Calculated properties

Task: estimate the r2SCAN+U result for ZrV2O5 in Cmcm.
Answer: theoretical density 4.61 g/cm^3 and energy above the lowest-energy combination of other phases 290 meV atom⁻¹